When MgNi₃S₄ [P4̄3m] ([001]–[110] shear strain: +3%) is calculated with PET-OMat-S (machine-learned potential) (remark: without LO-TO splitting), the highest optical phonon frequency at Γ is 447 cm⁻¹.
When In₄BAsP₂Sb₂ [Cm] is calculated with HSE06 hybrid DFT, the theoretical electronic band gap is 0.55 eV.
We ran r²SCAN+rVV10 on Pb5SnS2Te4 [Pm] (-3.6% biaxial strain in the (100) plane) and found that its elastic strain energy is 16.69 meV per atom and its half-trace of the in-plane stress tensor (compression negative) is -2.446 GPa.
We ran r2SCAN meta-GGA on Ba₅Mg [P4/mmm] and found that its N(E) within ~0.2 eV of E_F is 1.560 states/eV per atom, its directionally averaged bare plasma frequency is 1.996 eV, its Drude plasma frequency for light polarized in the basal plane is 2.215 eV, its bare c-axis plasma frequency ω_p,c is 1.462 eV, its direction-averaged ρλ is 34.16 10⁻¹⁶ Ω m² and its in-plane ρ_0 × λ (⊥ c) is 27.75 10⁻¹⁶ Ω m².